At the HSE06 on r2SCAN geometries level, an O atom (neighbours Ga at 1.85 Å (which has 4 O), Zn at 1.92 Å (4 O), In at 2.09 Å (4 O); 2.61 Å from the defect) at an O vacancy (charge +1; the missing O was bonded to 2 In and 2 Zn; nearest metals Zn at 1.9 Å, In at 2.2 Å, In at 2.3 Å, Zn at 2.5 Å and Zn at 3.2 Å) in a-InGaZnO4 obtained at a quenching rate of 270 K ps⁻¹ (remark: a learned potential made the glass; this form is never the stable one in HSE06) shows a net s spin on the atom (in its PAW sphere) of 0.010 electrons and a net p spin on the atom (in its PAW sphere) of 0.036 electrons.